CuV2Se4 (Fd-3m)
functional: r2SCAN meta-GGA
volume: 20.1 Å³/atom

tetragonal dysprosium vanadium oxide (DyV$_{8}$O$_{12}$) (#141)
functional: r²SCAN+U
bulk modulus: 186 GPa

Fe21Al9O40 (C2)
functional: r²SCAN+U
formation energy: -2.15 eV/atom

orthorhombic Cu$_{2}$CdSiTe$_{2}$Se$_{2}$ (#42)
functional: HSEsol
calculated band gap: 1.18 eV